We ran DFT-HSE06 on Hf2Sc6Mg3Te16 [R3m] and found that its calculated band-gap energy (incl. SOC) is 0.62 eV.

When clinopyroxene ZnSiO3 [C2/c] is calculated with DFT-r2SCAN, the net magnetic moment μ is 0.00 Bohr magnetons per atom.

When wurtzstannite copper zinc silicon selenide is calculated with DFT-r2SCAN, the net magnetic moment μ is 0.00 Bohr magnetons per atom.

When barium zinc orthosilicate [P63] is calculated with DFT-HSE06, the calculated smallest valence-to-conduction band separation at the same k-point is 5.51 eV and the calculated band-gap energy (incl. SOC) is 5.46 eV.